DFT results

Formula; Symmetry; Case; Method; Remark; Result
Hg2CdSeS2; Cmc21; (110) surface, ending in HgCdSeS over Hg2S2; r²SCAN+rVV10; -; "outward relaxation of surface Cd atoms relative to the slab center -0.52 Å; outward relaxation of surface Se atoms relative to the slab center 0.23 Å; outward relaxation of surface S atoms relative to the slab center 0.14 Å; outward relaxation of surface Hg atoms relative to the slab center -0.52 Å"
Y3BiO7; P-1; interstitial H, atomic chemical potentials pinned by the products of host decomposition; r²SCAN with HSE06 band edges; further charges may be stable; energy of defect formation with the Fermi level at the gap centre 0.35 eV
Ag2AlBSe4; I-4; (101) face, outermost layer Se, subsurface B, from the bulk band edges; r2SCAN meta-GGA; -; E_vac − E_CBM 4.10 eV
alpha-aluminum(III) oxide; -; C replacing Al next to N replacing O; HSE06 hybrid DFT; "C_Al–N_O(-4) has rearranged away from the named sites; C_Al–N_O(-4) may not be converged; C_Al–N_O(-6) can rearrange into a lower defect; C_Al–N_O(-6) has rearranged away from the named sites; some electrons of C_Al–N_O(-6) may be the host's own; C_Al–N_O(-6) may not be converged; the host may rearrange around C_Al–N_O(-6); the host may rearrange around C_Al–N_O(-4)"; "ε(4-/6-) − E_v 7.92 eV; E_c − ε(4-/6-) 0.18 eV"